First-principles data

- Fe₆IrSi [P4/mmm]: r2SCAN L* 81, CIE 1976 a* coordinate 1, CIE b* 4, chroma in the CIE L*a*b* colour space 5
- Cu₂Ag₇ [I4/mmm]: r2SCAN L* 94, CIE 1976 a* coordinate 0.00, CIE b* 18, chroma in the CIE L*a*b* colour space 18
- Sc6AsS5 [C2/m]: r2SCAN L* 62, CIE 1976 a* coordinate 26, CIE b* 38, chroma in the CIE L*a*b* colour space 46
- Sr₂TaNb₄O₉ [P4/mmm]: r2SCAN L* 67, CIE 1976 a* coordinate -12, CIE b* 18, chroma in the CIE L*a*b* colour space 21
- SmRhBi [Pnma]: r2SCAN L* 71, CIE 1976 a* coordinate 1, CIE b* -1, chroma in the CIE L*a*b* colour space 1
- MgPd3Ga2 [P4/mmm]: r2SCAN L* 76, CIE 1976 a* coordinate 12, CIE b* 11, chroma in the CIE L*a*b* colour space 16
- HfTiMnIn [P4mm]: r2SCAN L* 76, CIE 1976 a* coordinate 1, CIE b* 0.00, chroma in the CIE L*a*b* colour space 1
- PdZn₂Al₆ [Immm]: r2SCAN L* 78, CIE 1976 a* coordinate -4, CIE b* -14, chroma in the CIE L*a*b* colour space 15
- Ca2PdAg [P4/mmm]: r2SCAN L* 88, CIE 1976 a* coordinate -1, CIE b* 14, chroma in the CIE L*a*b* colour space 14
- CsCl-type LaIn [Pm-3m]: r2SCAN L* 82, CIE 1976 a* coordinate -5, CIE b* 2, chroma in the CIE L*a*b* colour space 6
- ordered Sr₀.₅Ca₀.₅LaIn₂ [R3̄m]: r2SCAN L* 86, CIE 1976 a* coordinate -3, CIE b* 2, chroma in the CIE L*a*b* colour space 4
- BaCu₂Ga₂ [I4/mmm]: r2SCAN L* 81, CIE 1976 a* coordinate 2, CIE b* 5, chroma in the CIE L*a*b* colour space 5